We ran hybrid DFT (HSE06) on cubic Cs$_{3}$AlF$_{6}$ (#225) and found that its calculated least direct gap is 8.77 eV.